Simulation summary

Formula  Space group  Case  Method  Remark  Result
V3NbC4  #65  keeping the Ta3NbC4 lattice  PBE  -  density of states within about 0.2 eV of the Fermi level 0.656 states/eV per atom
ordered W0.25Mo0.75  #10  uniaxial [100] strain of +4.5%, laterally clamped  SCAN  -  density of states within about 0.2 eV of the Fermi level 0.520 states/eV per atom; mean Fermi velocity 7.505 10⁵ m/s
TaRuO4  Cmmm  on the lattice of TaNbO4  LAK  -  density of states within about 0.2 eV of the Fermi level 0.469 states/eV per atom
InNbSe2Te2  P-6m2  -  rev-vdW-DF2  -  density of states within about 0.2 eV of the Fermi level 1.141 states/eV per atom
R8 Sn  R-3  -  PBEsol  -  density of states within about 0.2 eV of the Fermi level 0.217 states/eV per atom; energy relative to the diamond structure 42.27 meV/atom
hcp Ru  -  under biaxial strain of +1.5% in the (10-10) plane  r2SCAN  -  density of states within about 0.2 eV of the Fermi level 0.819 states/eV per atom; mean Fermi velocity 6.488 10⁵ m/s; energy relative to the unstrained cell 12.98 meV/atom; mean in-plane stress, positive in tension 10.04 GPa
ordered Hf0.25Zr0.75N  #65  -  LDA  -  density of states within about 0.2 eV of the Fermi level 0.342 states/eV per atom
Ti2S3Se  P3m1  on the lattice of Mo2S3Se  PBE+rVV10L  -  density of states within about 0.2 eV of the Fermi level 0.376 states/eV per atom
Fe2Pt3Ni3  Pmm2  +2.4% biaxial strain in the (001) plane, other dimensions held  PBEsol  doubtful  density of states within about 0.2 eV of the Fermi level 0.770 states/eV per atom
CuAl3  #123  -  PBEsol  -  density of states within about 0.2 eV of the Fermi level 0.295 states/eV per atom; shear modulus (Hill average) 52.91 GPa; Young's modulus (Hill average) 134.6 GPa; energy relative to the C2/m structure -48.04 meV/atom; Poisson's ratio (Hill average) 0.272; longitudinal speed of sound in a polycrystal 6.437 km/s
MnTa  #65  -  RPBE  -  density of states within about 0.2 eV of the Fermi level 0.947 states/eV per atom; mean Fermi velocity 4.224 10⁵ m/s; spin polarisation near the Fermi level 36.12 %; largest spin moment on one atom 0.741 μB
ordered PtGe0.5Si0.5  #11  -  AM05  -  density of states within about 0.2 eV of the Fermi level 0.246 states/eV per atom
A15 Mo3Si  #223  -  LDA  -  density of states within about 0.2 eV of the Fermi level 0.485 states/eV per atom
IrNiGeSi  #26  uniaxially strained by +3.6% along [001]  LDA  -  density of states within about 0.2 eV of the Fermi level 0.390 states/eV per atom; uniaxial stress, positive in tension 5.833 GPa
In4AlP2Sb3  R3m  on the lattice of In4AlAs2Sb3  PBE  doubtful  density of states within about 0.2 eV of the Fermi level 0.053 states/eV per atom
HfWO4  #119  -  WC  -  density of states within about 0.2 eV of the Fermi level 0.394 states/eV per atom
CdLiBi  #129  -  RPBE+D3  -  density of states within about 0.2 eV of the Fermi level 0.378 states/eV per atom
W2IrPt  #25  under biaxial strain of -0.75% in the (100) plane  LDA  -  density of states within about 0.2 eV of the Fermi level 0.491 states/eV per atom; mean Fermi velocity 5.217 10⁵ m/s
Y2V2O3S3  P-4m2  -  PW91  -  density of states within about 0.2 eV of the Fermi level 0.370 states/eV per atom; spin polarisation near the Fermi level 87.72 %; largest spin moment on one atom 1.690 μB
KWN2F  #123  keeping the RbWN2F lattice  LDA  -  density of states within about 0.2 eV of the Fermi level 0.345 states/eV per atom
TiPtTe4  P2/m  -  PBE+D3(BJ)  -  density of states within about 0.2 eV of the Fermi level 0.591 states/eV per atom; spin polarisation near the Fermi level 19.21 %; largest spin moment on one atom 0.183 μB
TiW3CN3  P3m1  -  PBEsol  -  density of states within about 0.2 eV of the Fermi level 0.448 states/eV per atom
ordered CdS0.5Se0.5  #123  -  vdW-DF2  doubtful  density of states within about 0.2 eV of the Fermi level 0.102 states/eV per atom
1T-NbTe2  P-3m1  -  PBE+D3(BJ)  -  density of states within about 0.2 eV of the Fermi level 0.659 states/eV per atom; Drude plasma energy (mean over directions) 3.915 eV; Drude plasma energy (in the basal plane) 4.349 eV; Drude plasma energy (along c) 2.854 eV; resistivity times mean free path, ρλ (mean over directions) 15.48 10⁻¹⁶ Ω m²; resistivity times mean free path, ρλ (in the basal plane) 12.67 10⁻¹⁶ Ω m²
CrPtAs  P-62m  -  AM05  doubtful  density of states within about 0.2 eV of the Fermi level 0.285 states/eV per atom; spin polarisation near the Fermi level 22.72 %
MnCoB2  #31  -  PBE  -  density of states within about 0.2 eV of the Fermi level 0.506 states/eV per atom; spin polarisation near the Fermi level -46.10 %; largest spin moment on one atom 1.776 μB
ordered W0.5Mo0.5N  #164  uniaxially strained by +0.5% along [0001]  revPBE  -  density of states within about 0.2 eV of the Fermi level 0.455 states/eV per atom; mean Fermi velocity 7.202 10⁵ m/s
Ta3WC4  #166  uniaxially strained by -2% along [0001]  rev-vdW-DF2  -  density of states within about 0.2 eV of the Fermi level 0.335 states/eV per atom
Ti2InC  #194  at a pressure of 6 GPa  PBEsol  -  density of states within about 0.2 eV of the Fermi level 0.299 states/eV per atom
RuFe5Pt2  #65  -  PBE  -  density of states within about 0.2 eV of the Fermi level 1.356 states/eV per atom; spin polarisation near the Fermi level -4.39 %; largest spin moment on one atom 2.708 μB
Hf2Ge  #140  -  r2SCAN  -  density of states within about 0.2 eV of the Fermi level 0.322 states/eV per atom
LaFeTi2O6  #121  -  PBEsol  -  density of states within about 0.2 eV of the Fermi level 0.511 states/eV per atom; spin polarisation near the Fermi level -59.81 %; largest spin moment on one atom 3.364 μB